With a collision-limit estimate on PBE0-D3(BJ) with Lindemann falloff, we obtain for the gas-phase reaction SiH3Cl → SiH3 + Cl (remark: not checked against measurements) a log10 of the upper limit to the rate constant in s⁻¹ at 300 °C in 100 Pa of N2 of -25.9. Calculations on the gas-phase reaction Rh(acac)3 → Rh(acac)2(CH3) + CH3C(O)CHCO (acac: acetylacetonate) with transition-state theory on ωB97M-V//PBE0-D3(BJ) with Lindemann falloff (remark: this method missed its lab check on main-group rates; a bond opens before this saddle, over an unknown barrier) yield a log10 of the upper limit to the rate constant in s⁻¹ at 300 °C in 100 Pa of N2 of -8.2.